Crystal; Theory; Energy from the start [eV]
HfO2: polar orthorhombic HfO2 with 2 La and 2 H added, and 2 Hf and 1 O removed, in charge state −2, structure 983de5; PBEsol; -2.40
GaN: GaN with 1 C, 1 O and 1 H added, and 2 Ga and 1 N removed, structure f53adb; PBEsol; -14.42
Si: silicon with 1 Na added and 3 Si removed, in charge state −1, structure 921bc1; PBEsol; -2.34
Al2O3: α-Al2O3 with 1 Ga and 1 O added, and 1 Al removed, structure 2d5755; PBEsol; -0.20
Ge: germanium with 1 O, 2 P and 1 H added, and 2 Ge removed, in charge state +1, structure 7ab383; r2SCAN; -0.38
InAs: the InAs(110) surface with 1 O and 1 Si added, structure 1be252; r2SCAN; -0.78
SiO2: α-quartz with 2 C, 1 O and 2 H added, structure 20450a; PBEsol; -7.32
SiC: 4H-SiC with 4 C added and 1 Si removed, in charge state −2, structure 8c2240; PBEsol; -8.30
MgO: MgO with 2 B and 1 H added, and 2 Mg removed, in charge state +1, structure 5de605; PBEsol; 0.78
In2O3: In2O3 with 1 N, 2 O and 1 H added, structure 791ad3; PBEsol; -0.38
TiN: the TiN(001) surface with 1 C, 1 O and 2 H added, and 1 Ti removed, structure 44a53f; r2SCAN; -0.92
AlN: AlN with 1 C, 2 Sc and 1 H added, and 2 Al and 1 N removed, in charge state +1, structure 3dac07; PBEsol; -0.42
InP: InP with 1 P, 1 Si, 1 Zn and 1 H added, and 2 In removed, structure 4a8391; PBEsol; -0.60
MoS2: monolayer MoS2 with 1 Mo and 2 S removed, structure 7a6ffd; PBEsol; -1.01
Ru: the Ru(0001) surface with 3 C and 1 O added, structure f1590e; PBEsol; 0.46
BN: monolayer hexagonal BN with 1 B, 1 F and 1 O added, and 2 N removed, structure 7db469; r2SCAN; -0.64
Cu: the Cu(111) surface with 1 O and 1 Si added, structure 3741f5; PBEsol; -0.25
ZrO2: monoclinic ZrO2 with 3 C and 1 H added, and 2 O removed, in charge state +1, structure 2e10ae; PBEsol; -5.01
GaAs: GaAs with 3 As removed, in charge state −1, structure c16559; PBEsol; -0.35